First-principles data

Compound	Space group	Method	Average bond length from V to its 11 closest atoms [angstrom]	Average bond length from W to its 11 closest atoms [angstrom]
V3WCo4Ge4	Pm	r²SCAN	2.690	2.708